DFT results

* free-standing (100) slab of polar orthorhombic (Pca21) Hf$_{0.5}$Zr$_{0.5}$O$_{2}$ with 6 cation layers, 4 H$_{2}$O adsorbed for every 26 Å² of each face, alternately stacked Hf and Zr planes, polar direction parallel to c: HSE06 on r2SCAN+rVV10 geometries (remark: not checked against measurements; some molecules are loosely bound and turn easily; sensitive to the arrangement of H; the k-mesh can miss a band edge) electron affinity (from the bulk band edge, polarization's positive face) 0.66 eV, electron affinity (from the bulk band edge, polarization's negative face) 0.95 eV
* wurtzite-type GaN with lithium substituted on 2.08% and zirconium on 4.17% of the cation sites, zero stress, one Ga$_{45}$Zr$_{2}$LiN$_{48}$ special quasirandom structure (SQS): r2SCAN+rVV10 volume per cation site 22.94 Å³, c/a ratio 1.621, mean internal parameter u 0.3780
* Mo [Im$\bar{3}$m], S$_\text{i}$ defect, lowest-energy site, S coordinated by 6 Mo, S from H$_{2}$S with H$_{2}$ released: r2SCAN+rVV10 on rescaled r2SCAN geometries (remark: not checked against measurements) solution energy (without zero-point energy) 4.06 eV, solution energy (with zero-point energy from r2SCAN) 4.01 eV
* molybdenite (MoS$_{2}$) [P6$_{3}$/mmc], vanadium-on-molybdenum substitution, chemical potentials referenced to the elemental phases: rev-vdW-DF2 with HSE06 band edges (remark: not checked against measurements) formation energy with Fermi level in mid gap -0.49 eV, most stable charge with Fermi level in mid gap -1 e
* clean (100)-oriented tungsten surface, one impact of a neutral 8 eV He atom, incident along the normal, on a line that passes 0.19 Å from W 1.5 Å below the top and 0.21 Å from W 4.7 Å below the top, slab at 0 K, depths below the host's highest atom, negative above it: r2SCAN molecular dynamics (remark: one trajectory, not a mean) depth of the projectile (at 22.7 fs) 0.12 Å, depth of the projectile (at 27.7 fs) -0.41 Å, depth of the projectile (at 31.8 fs) -0.98 Å, depth of the projectile (at 35.5 fs) -1.59 Å, depth of the projectile (at 42.5 fs) -2.79 Å, depth of the projectile (at 46 fs) -3.40 Å
* Ag(H$_{2}$O)$_{5}$+ + C$_{3}$H$_{3}$N$_{2}$- = Ag(C$_{3}$H$_{4}$N$_{2}$)(OH) + 4 H$_{2}$O (in aqueous solution), ligand, in any protonation state: pyrazole: LC-ωPBE-D3(BJ)/SMD//B3LYP-D4 with no outer waters (remark: the same calculation in ωB97M-V/SMD missed its lab check; the method's mean absolute error on like measurements is 8.8 log units; a structure keeps a stray imaginary mode) log10 of the binding constant at 25 °C 18.2
* oxygen vacancy (V_O) close to the interface between amorphous HfO$_{2}$ and amorphous In$_{2}$O$_{3}$, 5.4 Å into the amorphous HfO2 from interface 1, total charge +1, reaction: H in the O vacancy → the vacancy + H on a nearby anion: HISS + transition-state theory with a kT/h prefactor (remark: one path at one site in one model; an end point may not be fully relaxed; the products have a lower arrangement; not checked against measurements) log10 of the zero-point-corrected reverse rate per second (at 125 °C) 8.5, log10 of the zero-point-corrected reverse rate per second (at 400 °C) 10.5
* free pair of neutral silicon and lutetium atoms, lowest electronic state found, relative to the separated-atom limit: scalar-relativistic CCSD(T) (remark: not checked against measurements) interaction energy (0.5 Å apart) 1420.5 eV, interaction energy (0.6 Å apart) 774.1 eV, interaction energy (0.7 Å apart) 453.2 eV, interaction energy (0.8 Å apart) 283.3 eV, interaction energy (0.9 Å apart) 183.1 eV, interaction energy (1 Å apart) 118.4 eV
* La$_{3}$Pt$_{4}$ [R$\bar{3}$], r²SCAN geometry: LAK + Boltzmann transport with a constant relaxation time (remark: the same calculation in r2SCAN missed its lab check on Hall coefficients for a constant mean free path; the mean Hall coefficient's sign depends on the scattering that is assumed) ordinary weak-field Hall coefficient at 295 K (negative if electron-like) (field along a) 1.91 ×10⁻¹⁰ m³/C, ordinary weak-field Hall coefficient at 295 K (negative if electron-like) (field along c) 12.3 ×10⁻¹⁰ m³/C, ordinary weak-field Hall coefficient at 295 K (negative if electron-like) (averaged over directions) 5.39 ×10⁻¹⁰ m³/C
* second transition state in the aqueous cleavage of the Si-H bond of Si(OSiH3)3-H (a cluster model of silicon's native oxide) by water (helped by H3PO4), 3 further explicit waters, etchant at 1 mol/L, associative path; at this point: Si-H breaks and 2 H transfers: ωB97M-V/SMD//B3LYP-D4 Si-H Wiberg bond order (bond to the leaving group) 0.41, intrinsic atomic orbital charge on the central Si 1.75 e, intrinsic atomic orbital charge on the leaving H -0.27 e
* chlorinated monoclinic HfO$_{2}$($\bar{1}$11) surface at a Cl coverage of 9.2 nm⁻², reaction Hf* + CH3CN(g) → Hf(CH3CN)* at a top Hf atom (originally bonded to 4 O and 3 Cl), lateral cell area of 1.31 nm²: ωB97M-V//r2SCAN+rVV10 (remark: not checked against measurements; includes the strain of a crowded layer; may include a rearrangement of the surface) reaction energy of the ligand's uptake -1.18 eV
* MgO [Fm-3m], Ge migration by the interstitial mechanism, path: the lowest for long-range travel within one plane, charge 0: DFT (PBEsol) (remark: not checked against measurements) migration barrier 0.35 eV, migration volume (positive if pressure raises the barrier) 1.3 Å³, slope of the migration barrier with tensile biaxial strain in the (001) plane (minimum over orientations) -168 meV/%, slope of the migration barrier with tensile biaxial strain in the (001) plane (maximum over orientations) 58 meV/%, slope of the migration barrier with tensile strain under uniaxial stress along [110] (minimum over orientations) -110 meV/%, slope of the migration barrier with tensile strain under uniaxial stress along [110] (maximum over orientations) 115 meV/%
* 3C-SiC, F$_\text{i}$ defect, net charge +1 e: HSE06 hybrid DFT (remark: from a small supercell, whose images affect the defect strongly) distance from F to C (the nearest C) 1.48 Å, distance from F to Si (the nearest Si) 1.64 Å, distance from F to C (the 2nd nearest C) 2.29 Å, distance from F to Si (the 2nd to 3rd nearest Si) 2.37 Å
* AB-type thermal ALD of Ru on Ru(10$\bar{1}$5) (A = Ru(EtCp)2, B = HCOOH), doses: 10 Pa for 2 s then 100 Pa for 10 s, with 5 s purges: a mean-field microkinetic model on r2SCAN+rVV10//rev-vdW-DF2 (worse than guessing on published processes) (remark: this model missed its lab check; every site acts as a step edge in the model; the precursor already loosens a ligand as it lands; the model has no sink for the precursor's carbon, so any that stays limits growth; no growth of Ru, with solid C favoured; that may be false, as this functional puts deposition too far uphill; deposition starts late, within 200 more cycles) net Ru growth per cycle (400 °C) 0.00 atoms/nm²
* Ce-doped anatase TiO$_{2}$ (1 Ce replacing Ti per 8 f.u.), stress-free, space group Cmm2: r2SCAN+rVV10 (remark: not checked against measurements; functionals give different space groups) effective coordination number of Ce 5.8, largest displacement of Ce from its ideal site 0.02 Å, largest displacement of O from its ideal site 0.57 Å
* c-Si, Fe$_\text{Si}$ defect, charge +1, spin 3/2, about Cs symmetry, nucleus: Si with 3 Si at 2.33 to 2.37 Å and 1 Fe at 2.36 Å, 2.36 Å from the atom with the most spin: DD-PBE0 on HSE06 geometries (remark: not fully relaxed; may be spin-contaminated; not a gapped ground state in this method; sensitive to the k-mesh) net spin on the atom (in its Voronoi cell) 0.038 electrons